According to r2SCAN, the Pd-Zn-In compound PdZn2In (space group No. 194) has a field gradient Vzz (Pd) of -4.18 ×10²¹ V/m², a field gradient's asymmetry (Pd) of 0.00, a quadrupole coupling size (Pd) of 66.7 MHz, a highest NQR line (Pd) of 20.0 MHz, a field gradient Vzz (Zn) of -3.81 ×10²¹ V/m² and a field gradient's asymmetry (Zn) of 0.00.
According to r2SCAN shifted to the HSE06 gap, Tl2Hg3F8 (thallium mercury fluoride) (space group No. 12) has a refractive index at 589 nm (along c) of 1.82, a refractive index at 589 nm (along b) of 1.83 and a refractive index at 589 nm (perpendicular to the bc plane) of 1.85.
At the r2SCAN level, Y3FeIn3Ge2 (space group P-62m) shows a mean Bader basin volume (Y) of 16.8 Å³, a mean Bader basin volume (Fe) of 18.3 Å³, a mean Bader basin volume (In) of 23.9 Å³ and a mean Bader basin volume (Ge) of 28.6 Å³.
At the r2SCAN+rVV10 level, NbW2Se4S2 (space group No. 160) shows a sizes of spin moments (with spin-orbit coupling, Nb) of 0.38 μB.
At the r2SCAN level, Gd2CoAl4Ge2 (gadolinium cobalt aluminum germanide) (space group No. 139) shows a mean Bader charge (Gd) of 1.36 e, a mean Bader charge (Co) of -4.36 e, a mean Bader charge (Al) of 1.43 e and a mean Bader charge (Ge) of -2.04 e.
According to r2SCAN+rVV10, RbLaVS4 (space group P-1) has a site moments (V) of 0.83 μB.
At the r2SCAN level, La4GaGe3 (lanthanum gallium germanide) (space group No. 25) (remark: metallic, and in good metals electrons carry most of the heat) shows a bulk over shear modulus of 1.58, a longitudinal sound speed of 4.29 km/s, a transverse sound speed of 2.51 km/s, a mean sound speed of 2.79 km/s, a Debye temperature of 276 K and a minimum lattice thermal conductivity of 0.57 W/(m K).
At the r2SCAN+rVV10 level, C10H8I2N2O2Pb (space group No. 15) shows a bulk over shear modulus of 2.51, a longitudinal sound speed of 2.53 km/s, a transverse sound speed of 1.29 km/s, a mean sound speed of 1.45 km/s, a Debye temperature of 180 K and a minimum lattice thermal conductivity of 0.50 W/(m K).
At the r2SCAN+U level, FrAmW2O8 (space group P-1) shows a net moment of 0.5 μB/atom.
According to r2SCAN, the Sc-Ru-Ir-Sn compound Sc4RuIr2Sn (space group No. 166) has an interband ε2 (0.5 eV) of 51, an interband ε2 (0.75 eV) of 67, an interband ε2 (1 eV) of 59, an interband ε2 (1.25 eV) of 32, an interband ε2 (1.5 eV) of 20 and an interband ε2 (2 eV) of 13.
According to r2SCAN+U, CoTi4(PO4)6 (space group No. 148) has an electron density of states mass of 17 m_e, an effective density of conduction states at 300 K of 1.7e+21 per cm³, a distance to the next conduction band of its spin of 0.00 eV, a distance to the conduction bottom of the other spin of 0.00 eV, a hole mass of 2.2 m_e and a hole density of states mass of 2.4 m_e.
According to r2SCAN, Rh4Pt2In2B (rhodium platinum indium boride) (space group No. 139) has a volume of 15 Å³/atom.
At the r2SCAN+rVV10 level, C12H10Br3N2Sb (space group No. 2) shows a bulk modulus of 18 GPa.
According to r2SCAN, BaCr2H6 (space group Cmmm) has a nearest neighbours (Cr–H) of 1.79 Å and a nearest neighbours (Ba–H) of 2.80 Å.
At the r2SCAN level, Cs4Na3CeF12 (cesium sodium cerium fluoride) (space group No. 229) shows a mean Bader basin volume (Cs) of 33.4 Å³, a mean Bader basin volume (Na) of 8.1 Å³, a mean Bader basin volume (Ce) of 14.9 Å³ and a mean Bader basin volume (F) of 16.7 Å³.
At the HSE06 level, CsRb2K(TeO3)2 (space group No. 150) shows a calculated least direct gap of 4.86 eV, a calculated band gap with spin-orbit coupling of 4.65 eV and a calculated least direct gap with spin-orbit coupling of 4.85 eV.
At the r2SCAN level, BaSrGe3 (barium strontium germanide) (space group No. 65) shows an electrons per atom (filled shells, Ba 5p) of 6.0, a band centre from the Fermi level (filled shells, Ba 5p) of -13.26 eV, an electrons per atom (filled shells, Ge 4s) of 1.6, a band centre from the Fermi level (filled shells, Ge 4s) of -7.63 eV, an electrons per atom (filled shells, Ge 4p) of 3.3 and a band centre from the Fermi level (filled shells, Ge 4p) of -1.72 eV.
According to r2SCAN + spin-orbit coupling, Ag2ScTi2S6 (silver scandium titanium sulfide) (space group No. 162) has a magnetic anisotropy constant of -0.026 MJ/m³ and a magnetic anisotropy energy of -0.017 meV per magnetic atom.
According to r2SCAN+rVV10, Bi2MgSe4 (bismuth magnesium selenide) (space group No. 227) has a volume of 29 Å³/atom.
At the r2SCAN level, Sr2NiSn8 (space group P4/mmm) shows a permittivity at 633 nm (ε1) of -23 and a permittivity at 633 nm (ε2) of 23.
According to r2SCAN, the Zn-Al compound ZnAl8 (space group No. 139) has a mean Bader basin volume (Zn) of 17.3 Å³ and a mean Bader basin volume (Al) of 15.6 Å³.
At the r2SCAN level, the Ba-Ag compound Ba2Ag (space group No. 12) shows a nearest neighbours (Ag–Ag) of 3.02 Å and a nearest neighbours (Ba–Ag) of 3.45 Å.
According to r2SCAN+U, K2TlPu3O12 (space group R-3m) has an electrons per atom (filled shells, Pu 6d) of 1.6, a band centre from the valence band top (filled shells, Pu 6d) of -3.53 eV, an electrons per atom (filled shells, Pu 5f) of 4.8, a band centre from the valence band top (filled shells, Pu 5f) of -2.03 eV, an electrons per atom (filled shells, O 2p) of 4.4 and a band centre from the valence band top (filled shells, O 2p) of -2.34 eV.
According to r2SCAN, the Ta-Pd-Pt compound TaPd5Pt2 (space group No. 55) has a colour CIELAB (L*) of 84, a colour CIELAB (a*) of 1, a colour CIELAB (b*) of 3 and a colour CIELAB (C*) of 3.